Calculated properties

Within DD-RSH-CAM, hydrogen substituting for oxygen in sinoite (disilicon dinitride oxide) (remark: this charge state isn't settled) is found to have a H–Si nearest-neighbour bond length for charge -2 of 1.58 Å, a Δr(H) from the lattice site, q = -2 of 1.56 Å, a H–Si nearest-neighbour bond length for charge -3 of 1.53 Å and a Δr(H) from the lattice site, q = -3 of 1.98 Å.